{"formula": "NbWSi4 (100) surface", "sg": "Cmmm", "case": "9.1 Å slab", "xc": "PET-OMat-S (machine-learned potential)", "γ_surf [J/m²]": 1.92}
{"formula": "Cd5S3Te2 (100) surface", "sg": "I-4m2", "case": "4.4 Å slab", "xc": "PBE", "γ_surf [J/m²]": 0.21}
{"formula": "CaAg (001) surface", "sg": "Cmcm", "case": "4.6 Å slab", "xc": "r2SCAN", "γ_surf [J/m²]": 0.72}
{"formula": "MgTaNbO6 (100) surface", "sg": "P-42_1m", "case": "9.5 Å slab", "xc": "MACE-MPA-0 (machine-learned potential)", "γ_surf [J/m²]": 0.86}
{"formula": "V3Mn (010) surface", "sg": "Cmmm", "case": "4.2 Å slab", "xc": "PBE", "remark": "doubtful", "γ_surf [J/m²]": 2.71}
{"formula": "RuNi (100) surface", "sg": "C2/m", "case": "4.2 Å slab", "xc": "SevenNet-0 (machine-learned potential)", "γ_surf [J/m²]": 2.04}
{"formula": "Pt2GeSi", "sg": "P21/m", "case": "(010) surface, 3.6 Å film", "xc": "LDA", "remark": "doubtful: it includes the strain energy of another functional's geometry", "γ_surf [J/m²]": 1.42}
{"formula": "HgZnSSe", "sg": "R3m", "case": "(11-20) surface, 6.2 Å film", "xc": "LDA", "γ_surf [J/m²]": 0.55}
{"formula": "L10 PdPt (101) surface", "case": "6.8 Å slab", "xc": "EAM (force field)", "γ_surf [J/m²]": 1.90}
{"formula": "Ag2CuAl (010) surface", "sg": "Cm", "case": "4.4 Å slab", "xc": "LDA", "remark": "doubtful: it includes the strain energy of another functional's geometry", "γ_surf [J/m²]": 1.77}
{"formula": "monoclinic Ga2O3 (001) surface", "case": "16.8 Å slab", "xc": "r2SCAN", "remark": "doubtful: it includes the strain energy of another functional's geometry", "γ_surf [J/m²]": 1.35}
{"formula": "monoclinic ZrO2", "sg": "P21/c", "case": "(001) surface, 5.2 Å film", "xc": "PBEsol", "γ_surf [J/m²]": 1.33, "observed": "ZrO2 (monoclinic, P21/c): mean surface energy = 1.9 J/m² (surface enthalpy, derived from calorimetric data)"}
{"formula": "ScAlAs2", "sg": "R-3m", "case": "(11-20) surface, 3.8 Å film", "xc": "PET-OMAD-S (machine-learned potential)", "γ_surf [J/m²]": 0.77}
{"formula": "tetragonal AgGaS2 (110) surface", "case": "8.2 Å slab", "xc": "rev-vdW-DF2", "remark": "doubtful: it includes the strain energy of another functional's geometry", "γ_surf [J/m²]": 0.51}
{"formula": "CSi2 (10-10) surface", "sg": "P-3m1", "case": "5.5 Å slab", "xc": "PBEsol", "γ_surf [J/m²]": 1.48}
{"formula": "TiAl2 (001) surface", "sg": "I4_1/amd", "case": "6.0 Å slab", "xc": "PET-MAD-S 1.6 (machine-learned potential)", "γ_surf [J/m²]": 1.71}
{"formula": "TiNbRuAl2 (110) surface", "sg": "I4mm", "case": "6.5 Å slab", "xc": "PET-OMat-S (machine-learned potential)", "γ_surf [J/m²]": 1.72}
{"formula": "Ga3PSb2 (100) surface", "sg": "Imm2", "case": "6.2 Å slab", "xc": "LDA", "remark": "doubtful: it includes the strain energy of another functional's geometry", "γ_surf [J/m²]": 0.75}
{"formula": "K2MgMnF6 (110) surface", "sg": "C2/m", "case": "6.2 Å slab", "xc": "LDA", "remark": "doubtful: it includes the strain energy of another functional's geometry", "γ_surf [J/m²]": 0.60}
{"formula": "hexagonal close-packed Lu (0001) surface", "case": "5.5 Å slab", "xc": "revPBE", "remark": "doubtful: it includes the strain energy of another functional's geometry", "γ_surf [J/m²]": 1.01}
{"formula": "Hf2TaC3 (001) surface", "sg": "I4/mmm", "case": "20.4 Å slab", "xc": "PBEsol", "γ_surf [J/m²]": 1.90}
{"formula": "K5Ba2Sb3", "sg": "I4/mmm", "case": "(100) surface, 5.8 Å film", "xc": "PET-MAD-S 1.6 (machine-learned potential)", "γ_surf [J/m²]": 0.27}
{"formula": "AgIn (100) surface", "sg": "C2/m", "case": "7.3 Å slab", "xc": "vdW-DF-C09", "γ_surf [J/m²]": 0.80}
{"formula": "Ti2Pd3 (001) surface", "sg": "Cmcm", "case": "6.9 Å slab", "xc": "MEAM (force field)", "γ_surf [J/m²]": 2.17}